DFT results

[r2SCAN meta-GGA] LaBiRu₂O₇ (Imma): Bi 6p electron count per atom (filled states) = 1.3, occupied Bi 6p band center relative to the Fermi level = -5.20 eV, Ru 4d electron count per atom (filled states) = 5.9, occupied Ru 4d band center relative to the Fermi level = -3.54 eV, O 2p electron count per atom (filled states) = 4.8, occupied O 2p band center relative to the Fermi level = -4.41 eV
[r²SCAN+U] Ac₃NpO₇ (Cmcm): magnetization M = 0.18 μ_B/atom
[r2SCAN meta-GGA] lithium yttrium tungstate (P2/c): Y 4d electron count per atom (filled states) = 1.1, band center ε_4d − E_VBM of occupied Y states = -2.88 eV, W 5d electron count per atom (filled states) = 3.0, band center ε_5d − E_VBM of occupied W states = -3.88 eV, O 2p electron count per atom (filled states) = 4.8, band center ε_2p − E_VBM of occupied O states = -2.13 eV
[r2SCAN meta-GGA] Cs₃Rb₄AgF₈ (C2/m): conduction-band effective mass = 0.66 m_e
[r2SCAN meta-GGA] LaPd₂Ag₃ (P6/mmm): Bader volume averaged over La sites = 22.8 Å³, Bader volume averaged over Pd sites = 19.3 Å³, Bader volume averaged over Ag sites = 19.2 Å³
[r2SCAN meta-GGA] EuFe₂Si₂ (I4/mmm): reflectance (λ = 450 nm) = 43 %, reflectance (λ = 550 nm) = 49 %, reflectance (λ = 633 nm) = 49 %, reflectance (λ = 650 nm) = 49 %
[r2SCAN meta-GGA] Ce₄HfO₁₀ (R-3m): ΔHf = -3.70 eV per atom
[r2SCAN meta-GGA] Sc4Ag3Sn (P4/mmm): average Sc Bader charge = 1.51 e, average Ag Bader charge = -1.48 e, average Sn Bader charge = -1.62 e
[r2SCAN meta-GGA] Hf₆AlN (R-3): average interband contribution to Im(ε) in the 800–2500 nm range = 35
[r2SCAN meta-GGA] ThCd₃ (P6₃/mmc): elastic tensor component C11 = 94.5 GPa, elastic tensor component C12 = 70.6 GPa, elastic tensor component C13 = 51.4 GPa, elastic tensor component C33 = 124 GPa, elastic tensor component C44 = 26.2 GPa
[r²SCAN+rVV10] Ag3P2S8 (P-3m1): resistivity × MFP, worst axis = 247 ×10⁻¹⁶ Ω m², transport spin polarisation = 3 %
[r2SCAN meta-GGA] LiBiTi₂O₆ (R3): conduction-band density-of-states effective mass = 7.9 m_e, Nc at 300 K = 5.6e+20 per cm³, ΔE to next CB = 0.00 eV, mh* = 2.6 m_e, effective hole mass for density of states calculations = 7.2 m_e, Nv at 300 K = 4.9e+20 per cm³
[r²SCAN+U+rVV10] Cs₂BaMnBr₆ (Fm-3m): ΔHf = -1.94 eV per atom
[r2SCAN meta-GGA] LaRuRh₂Ga₄ (R-3m): shortest Ru–Ga bond length = 2.52 angstrom, shortest Rh–Ga bond length = 2.54 angstrom, shortest La–Ga bond length = 3.14 angstrom
[r2SCAN meta-GGA] MgPd₅As (P4/mmm): resistivity × MFP, worst axis = 19.8 ×10⁻¹⁶ Ω m²
[r2SCAN meta-GGA] TbRhGe (Pnma): Bader volume averaged over Tb sites = 16.6 Å³, Bader volume averaged over Rh sites = 20.9 Å³, Bader volume averaged over Ge sites = 18.8 Å³
[r²SCAN+rVV10] KCuGa₂Cl₈ (P-3): shortest Ga–Cl bond length = 2.18 angstrom, shortest Cu–Cl bond length = 2.50 angstrom, shortest K–Cl bond length = 3.52 angstrom
[r2SCAN meta-GGA] Ba₂MgZn₄Sn₃ (P-4m2): reflectance (λ = 450 nm) = 54 %, reflectance (λ = 550 nm) = 55 %, reflectance (λ = 633 nm) = 53 %, reflectance (λ = 650 nm) = 52 %
[r2SCAN meta-GGA] BaHg₂F₆ (P-31m): conduction-band density-of-states effective mass = 0.65 m_e, Nc at 300 K = 1.3e+19 per cm³, ΔE to next CB = 3.00 eV, mh* = 8.7 m_e, effective hole mass for density of states calculations = 11 m_e, Nv at 300 K = 9.7e+20 per cm³
[r2SCAN meta-GGA] TlYbS₂ (R-3m): S 3p electron count per atom (filled states) = 4.6, band center ε_3p − E_VBM of occupied S states = -1.93 eV
[r²SCAN shifted to the HSE06 gap] PdGeTeO6 (P-31c): no(589 nm) = 2.20, refractive index nc at 589 nm = 2.24
[r2SCAN meta-GGA] 2H-LiNbS₂: non-SOC r2SCAN band gap = 0.82 eV
[r2SCAN meta-GGA] KLi₆RuO₆ (R-3m): electric field gradient Vzz at K = -2.51 ×10²¹ V/m², potassium electric field gradient (EFG) asymmetry parameter = 0.00, size of the K NMR quadrupolar coupling CQ = 3.65 MHz, highest K NQR frequency = 1.83 MHz, electric field gradient Vzz at Li = 0.21 ×10²¹ V/m², lithium electric field gradient (EFG) asymmetry parameter = 0.41
[HSE06 hybrid DFT] MgSiAsP (Cc): calculated E_gap = 1.86 eV